Computed values

Task: estimate the PET-MAD, by classical dynamics at 300 K result for AgPt$_{5}$Sc$_{6}$ (space group Immm) (temperature: 1200).
Answer: linear thermal expansion at 300 K in dynamics under a universal potential 15.9 10⁻⁶/K

Q: What does PET-MAD, by classical dynamics at 300 K give for Sc4Ga2O (space group I4/mmm) (temperature: 1200)?
A: The linear thermal expansion at 300 K in dynamics under a universal potential is 8.3 10⁻⁶/K.

Task: estimate the PET-MAD, by classical dynamics at 300 K result for B$_{4}$CaNb (space group P6/mmm) (temperature: 1600).
Answer: linear thermal expansion at 300 K in dynamics under a universal potential 9.7 10⁻⁶/K

Q: What does PET-MAD, by classical dynamics at 300 K give for Y3IrO (space group Cmcm) (temperature: 1200)?
A: The linear thermal expansion at 300 K in dynamics under a universal potential is 14.1 10⁻⁶/K.

Q: What does PET-MAD, by classical dynamics at 300 K give for BLa$_{2}$Pt$_{4}$ (space group P2$_{1}$/m) (temperature: 1600)?
A: The linear thermal expansion at 300 K in dynamics under a universal potential is 9.4 10⁻⁶/K.

Q: What does PET-MAD, by classical dynamics at 300 K give for Rh10GeAs4 (space group R-3m) (temperature: 1600)?
A: The linear thermal expansion at 300 K in dynamics under a universal potential is 10.3 10⁻⁶/K.

Task: estimate the PET-MAD, by classical dynamics at 300 K result for CoGaSn (space group F-43m) (temperature: 1600).
Answer: linear thermal expansion at 300 K in dynamics under a universal potential 17.1 10⁻⁶/K

Q: What does PET-MAD, by classical dynamics at 300 K give for CoAl5 (space group I4/mcm) (temperature: 1600)?
A: The linear thermal expansion at 300 K in dynamics under a universal potential is 13.8 10⁻⁶/K.

Task: estimate the PET-MAD, by classical dynamics at 300 K result for Al$_{19}$Co$_{6}$ (space group C2/m) (temperature: 1000).
Answer: linear thermal expansion at 300 K in dynamics under a universal potential 12.3 10⁻⁶/K

Q: What does PET-MAD, by classical dynamics at 300 K give for C$_{2}$NbV$_{2}$ (space group R-3m) (temperature: 1600)?
A: The linear thermal expansion at 300 K in dynamics under a universal potential is 8.8 10⁻⁶/K.

Task: estimate the PET-MAD, by classical dynamics at 300 K result for ScTaN2 (space group P63/mmc) (temperature: 1600).
Answer: linear thermal expansion at 300 K in dynamics under a universal potential 8.2 10⁻⁶/K

Task: estimate the PET-MAD, by classical dynamics at 300 K result for B33 PtZr (temperature: 1200).
Answer: linear thermal expansion at 300 K in dynamics under a universal potential 8.9 10⁻⁶/K

Q: What does PET-OMat, by classical dynamics at 300 K give for Ba$_{3}$CrInO$_{6}$ (space group R-3c) (temperature: 1600)?
A: The linear thermal expansion at 300 K in dynamics under a universal potential is 15.8 10⁻⁶/K.

Task: estimate the PET-MAD, by classical dynamics at 300 K result for SiTa (space group Immm) (temperature: 1600).
Answer: linear thermal expansion at 300 K in dynamics under a universal potential 6.3 10⁻⁶/K

Task: estimate the PET-MAD, by classical dynamics at 300 K result for CMoTa (space group C2/m) (temperature: 1600).
Answer: linear thermal expansion at 300 K in dynamics under a universal potential 6.1 10⁻⁶/K

Q: What does PET-MAD, by classical dynamics at 300 K give for Ta5Ga3 (space group I4/mcm) (temperature: 1600)?
A: The linear thermal expansion at 300 K in dynamics under a universal potential is 7.7 10⁻⁶/K.

Q: What does PET-MAD, by classical dynamics at 300 K give for Ca3Ga2P4 (space group C2/c) (temperature: 1200)?
A: The linear thermal expansion at 300 K in dynamics under a universal potential is 14.3 10⁻⁶/K.

Q: What does PET-MAD, by classical dynamics at 300 K give for LaO$_{6}$SbSr$_{2}$ (space group P2$_{1}$/c) (temperature: 1600)?
A: The linear thermal expansion at 300 K in dynamics under a universal potential is 10.4 10⁻⁶/K.

Task: estimate the PET-OMat, by classical dynamics at 300 K result for GdGaO3 (space group Pnma) (temperature: 1600).
Answer: linear thermal expansion at 300 K in dynamics under a universal potential 12.5 10⁻⁶/K

Q: What does PET-OMat, by classical dynamics at 300 K give for Co$_{3}$Hf$_{2}$Ni$_{4}$ (space group C2/m) (temperature: 1600)?
A: The linear thermal expansion at 300 K in dynamics under a universal potential is 11.9 10⁻⁶/K.